Simulation summary

InP (F-43m), ordered alloy formed by replacing 1 out of every 8 P atoms with Sb, electrically neutral F-43m cell of In8P7Sb, tensile test along [111], fully relaxed apart from the imposed strain by DFT-r2SCAN => min. In-P distance at max. stress (neighbors defined at zero strain) 2.58 Å, maximum In–P bond length at peak stress (bonds as defined in the unstrained crystal) 3.00 Å, min. In-Sb distance at max. stress (neighbors defined at zero strain) 2.78 Å, maximum In–Sb bond length at peak stress (bonds as defined in the unstrained crystal) 2.97 Å